{"formula": "Sc2Pt5Zn(100) slab", "sg": "Pbam", "case": "5.6 Å film", "xc": "DFT (PBEsol)", "work function [eV]": 3.98}
{"formula": "RuPt2(001) slab", "sg": "I4/mmm", "case": "5.8 Å film", "xc": "r²SCAN+SOC", "surface energy γ [J/m2]": 1.83}
{"formula": "NbW6Mo", "sg": "P4/mmm", "case": "point defect Ta(Nb), 1 in 4", "xc": "MACE-MPA-0 (machine-learned potential)", "ΔE_sub [eV]": -0.12}
{"formula": "SrMg2O3(010) slab", "sg": "Immm", "case": "6.2 Å film", "xc": "HSE06 hybrid DFT", "calculated minimum direct energy gap [eV]": 3.337}
{"formula": "Y4CS3(100) slab", "sg": "I4/mmm", "case": "10.8 Å film", "xc": "r2SCAN meta-GGA", "surface energy γ [J/m2]": 0.70}
{"formula": "Na3Mg2BiO6", "sg": "C2/m", "case": "point defect Ca(Na) (site 1 of 2), 1 in 12", "xc": "DFT-LDA", "calculated widest DOS gap near the Fermi level EF [eV]": 2.778, "calculated energy gap between occupied and unoccupied states [eV]": 0.000}
{"formula": "NbWMo2Te8", "sg": "P-6m2", "case": "point defect Bi(Te) (site 1 of 4), 1 in 32", "xc": "rVV10", "remark": "doubtful: the cells may differ in a second way, such as a distortion that only some of them made, so their differences needn't come from the stated change", "density of states within about 0.4 eV of the Fermi energy [states/eV per atom]": 0.419}
{"formula": "Hf2O", "case": "slab cut parallel to the (001) plane, about 8 Å thick", "xc": "HSEsol", "density of states within about 0.2 eV of the Fermi energy [states/eV per atom]": 0.470}
{"formula": "Ti3Ir2Zn3", "sg": "P-62m", "xc": "rev-vdW-DF2", "density of states within about 0.4 eV of the Fermi energy [states/eV per atom]": 0.643}
{"formula": "fergusonite lutetium tantalate", "sg": "C2/c", "case": "point defect P(O) (4-fold site), 6.25% P", "xc": "DD-r²SCANH", "remark": "doubtful", "calculated widest DOS gap near the Fermi level EF [eV]": 2.446}
{"formula": "Sn3GeO8", "sg": "Immm", "xc": "HSE06 hybrid DFT", "a [angstrom]": 6.224, "length of lattice vector b [angstrom]": 6.607, "length of lattice vector c [angstrom]": 6.624, "mass density [g/cm3]": 6.788, "mean nearest-neighbour distance [angstrom]": 1.959, "shortest interatomic distance [angstrom]": 1.906}
{"formula": "FeNiGe", "sg": "P63/mmc", "case": "(10-10) surface, 10.4 Å film", "xc": "r2SCAN meta-GGA", "remark": "not the ground state", "surface energy γ [J/m2]": 1.48}
{"formula": "WTi3O8", "sg": "Immm", "case": "point defect V(O)[0] (site 1 of 3), 36-atom cell", "xc": "r2SCAN meta-GGA", "density of states within about 0.4 eV of the Fermi energy [states/eV per atom]": 0.380, "spin polarisation near the Fermi level [%]": 53.17, "net μ_spin per cell [μ_B]": 5.973, "maximum atom-resolved spin moment [μ_B]": 0.777}
{"formula": "HfZrCu2Sn4", "sg": "P4mm", "case": "neutral Cu interstitial, 32-atom cell, from the pure elements", "xc": "HSE06 hybrid DFT", "remark": "doubtful: it includes the strain energy of another functional's geometry", "formation energy E_f [eV]": 1.01}
{"formula": "double perovskite Sr2InNbO6(010) slab", "sg": "P2_1/c", "case": "5.8 Å film", "xc": "HISS", "remark": "doubtful: it includes the strain energy of another functional's geometry", "surface energy γ [J/m2]": 1.07}
{"formula": "FeCo5Ni12", "sg": "Cmmm", "case": "(100) surface, 10.4 Å film", "xc": "r²SCAN+rVV10", "net magnetic moment μ [Bohr magnetons per atom]": 1.14}